{"compound": "tetragonal LaCu₂Sn₂", "space_group": "P4/nmm", "system": "+3% [001] uniaxial strain", "method": "PBE", "strain energy [meV atom⁻¹]": 4.198, "uniaxial stress σ (positive in tension) [GPa]": 2.131}